Computed values

Task: estimate the DFT (r2SCAN) result for a vanadium substitutional on Al in rhombohedral BiAlO3 (space group R3c, no. 161) (7.14% V substitution).
Answer: unit-cell parameter a 5.389 angstrom, cell parameter along the c axis 13.39 angstrom, average distance from the impurity site to the 6 nearest atoms 2.000 angstrom and change in cell volume per atom 0.829 %

Q: What does DFT (r2SCAN) give for Si4CGe3 (space group P3m1)?
A: The unit-cell parameter a is 3.710 angstrom, the cell parameter along the c axis is 12.39 angstrom, the mass density is 3.848 g/cm3, the mean NN distance is 2.218 angstrom and the minimum interatomic distance is 1.929 angstrom.

Q: What does DFT (PBEsol) give for Sc2MnPt9 (space group P4/mmm, no. 123)?
A: The unit-cell parameter a is 3.924 angstrom and the cell parameter along the c axis is 11.79 angstrom.

Task: estimate the r²SCAN+D3(BJ) result for ZrTiSnSe6 (space group P3m1).
Answer: unit-cell parameter a 3.728 angstrom and cell parameter along the c axis 18.39 angstrom

Task: estimate the DFT (r2SCAN) result for Ge substituting for Ga in GaAl3N4 (space group P21) (1 in 4).
Answer: unit-cell parameter a 5.435 angstrom, lattice parameter b 5.066 angstrom, cell parameter along the c axis 6.258 angstrom, average distance from the impurity site to the 4 nearest atoms 2.001 angstrom and change in cell volume per atom 1.163 %

Q: What does DFT (r2SCAN) give for a Ti substitutional on Pt in Pt3Al (space group Pm-3m, no. 221) (4.17% Ti substitution)?
A: The unit-cell parameter a is 3.896 angstrom, the average distance from the impurity site to the 12 nearest atoms is 2.747 angstrom and the change in cell volume per atom is 0.369 %.

Task: estimate the hybrid DFT (HSE06) result for K2NaInBr4 (space group P2/m, no. 10).
Answer: unit-cell parameter a 7.955 angstrom, lattice parameter b 4.615 angstrom and cell parameter along the c axis 8.063 angstrom

Task: estimate the DFT (r2SCAN) result for C substituting for N (site 2 of 3) in In6N3PAs2 (space group Cm) (1 in 9).
Answer: unit-cell parameter a 14.50 angstrom, lattice parameter b 3.799 angstrom, cell parameter along the c axis 9.461 angstrom, average distance from the impurity site to the 4 nearest atoms 2.244 angstrom and change in cell volume per atom 0.015 %

Q: What does DFT (PBEsol) give for a Sn substitutional on Bi (site 2 of 2) in BaBiO3 (space group P-1, no. 2) (1-in-6 replacement)?
A: The unit-cell parameter a is 6.075 angstrom, the lattice parameter b is 6.079 angstrom, the cell parameter along the c axis is 6.095 angstrom, the average distance from the impurity site to the 6 nearest atoms is 2.091 angstrom and the change in cell volume per atom is -2.255 %.

Task: estimate the DFT (r2SCAN) result for TaFe (space group Pm-3m, no. 221).
Answer: unit-cell parameter a 3.061 angstrom

Q: What does DFT (r2SCAN) give for La3Pt8Ni (space group R-3m, no. 166)?
A: The unit-cell parameter a is 5.461 angstrom and the cell parameter along the c axis is 26.31 angstrom.

Q: What does DFT (r2SCAN) give for Pd5S2 (space group C2/c, no. 15)?
A: The unit-cell parameter a is 13.50 angstrom, the lattice parameter b is 5.825 angstrom, the cell parameter along the c axis is 5.488 angstrom, the mass density is 9.278 g/cm3, the mean NN distance is 2.348 angstrom and the conventional unit-cell parameter β is 98.53 °.

Task: estimate the DFT (r2SCAN) result for an Ag substitutional on Zn in LiNbO3-type ZnSnO3 (1-in-8 replacement).
Answer: unit-cell parameter a 5.309 angstrom, cell parameter along the c axis 14.08 angstrom, average distance from the impurity site to the 3 nearest atoms 2.184 angstrom and change in cell volume per atom 1.386 %

Q: What does hybrid DFT (HSE06) give for Na5MoNO4 (space group Cmcm, no. 63)?
A: The unit-cell parameter a is 9.803 angstrom, the lattice parameter b is 5.773 angstrom and the cell parameter along the c axis is 10.67 angstrom.

Task: estimate the DFT (r2SCAN) result for Au5Ag4Zn4 (space group I4/m, no. 87).
Answer: unit-cell parameter a 10.12 angstrom, cell parameter along the c axis 4.156 angstrom, mass density 13.09 g/cm3, mean NN distance 2.687 angstrom and minimum interatomic distance 2.646 angstrom

Task: estimate the DFT (r2SCAN) result for a Sc substitutional on Zn in chalcopyrite ZnSnP2 (space group I-42d, no. 122) (1-in-10 replacement).
Answer: unit-cell parameter a 5.688 angstrom, cell parameter along the c axis 11.38 angstrom, average distance from the impurity site to the 4 nearest atoms 2.542 angstrom and change in cell volume per atom 1.850 %

Q: What does DFT (r2SCAN) give for a P substitutional on N in LaHfNO2 (space group I212121, no. 24) (1-in-6 replacement)?
A: The unit-cell parameter a is 5.936 angstrom, the lattice parameter b is 6.006 angstrom, the cell parameter along the c axis is 8.119 angstrom, the average distance from the impurity site to the 2 nearest atoms is 2.469 angstrom and the change in cell volume per atom is 3.917 %.

Task: estimate the DFT (r2SCAN) result for Ca substituting for Sr in SrMgPtGa2 (space group C2) (1 in 5).
Answer: unit-cell parameter a 6.164 angstrom, lattice parameter b 11.11 angstrom, cell parameter along the c axis 4.341 angstrom, average distance from the impurity site to the 16 nearest atoms 3.413 angstrom and change in cell volume per atom -1.073 %

Q: What does DFT (r2SCAN) give for a Be substitutional on Ga in zinc blende GaSb (1-in-16 replacement)?
A: The unit-cell parameter a is 6.095 angstrom, the average distance from the impurity site to the 4 nearest atoms is 2.472 angstrom and the change in cell volume per atom is -1.809 %.

Q: What does DFT (PBEsol) give for a S substitutional on Cl (2-fold site) in a sheet of PuCl3 (1-in-24 replacement)?
A: The unit-cell parameter a is 3.836 angstrom, the lattice parameter b is 8.440 angstrom, the distance between the outermost atomic planes is 4.091 angstrom, the average distance from the impurity site to the 2 nearest atoms is 2.529 angstrom and the relative change in area per atom is -0.316 %.

Task: estimate the DFT (r2SCAN) result for MoNiB2 (space group Pnma, no. 62).
Answer: unit-cell parameter a 5.286 angstrom, lattice parameter b 3.108 angstrom, cell parameter along the c axis 8.984 angstrom, mass density 7.931 g/cm3, mean NN distance 1.970 angstrom and minimum interatomic distance 1.771 angstrom

Q: What does DFT (r2SCAN) give for a Cl substitutional on S in LaYPS (space group R3m, no. 160) (1-in-7 replacement)?
A: The unit-cell parameter a is 4.085 angstrom, the cell parameter along the c axis is 20.26 angstrom, the average distance from the impurity site to the 6 nearest atoms is 3.030 angstrom and the change in cell volume per atom is 0.279 %.

Task: estimate the HSE06+D3 result for In3Ga3SSe5 (space group Cm, no. 8).
Answer: unit-cell parameter a 17.05 angstrom, lattice parameter b 3.851 angstrom, cell parameter along the c axis 12.14 angstrom, mass density 4.994 g/cm3, mean NN distance 2.488 angstrom and conventional unit-cell parameter β 125.1 °

Task: estimate the hybrid DFT (HSE06) result for Mg2CdS3 (space group Fdd2).
Answer: unit-cell parameter a 8.108 angstrom, lattice parameter b 24.32 angstrom, cell parameter along the c axis 11.47 angstrom, mass density 3.021 g/cm3, mean NN distance 2.465 angstrom and minimum interatomic distance 2.445 angstrom